Calculated properties

Within r²SCAN, Cr2Sc2Ba3P2O5 (space group I4/mmm, no. 139) is found to have a modulus of rigidity (G) of 50 GPa and a modulus of elasticity of 127 GPa.
Within r²SCAN, SiTe4 (space group P-4) is found to have a formation energy from the elements of 0.03 eV/atom.